DFT results

[r2SCAN with HSE06 band edges] calcium ferrite-type strontium indium oxide, cobalt-for-indium substitution (Co_In), 4c site (0.08, 0.25, 0.89) (remark: further charges may be stable): full width at half maximum of the emission band at room temperature for hole capture at charge 0 = 0.48 eV
[hybrid DFT (HSE06)] gamma-gallium monoselenide, vacant selenium site (Va_Se), at (0, 0, 0.48), Wyckoff 3a (remark: further charges may be stable): full width at half maximum of the emission band at room temperature for hole capture at charge -1 = 0.36 eV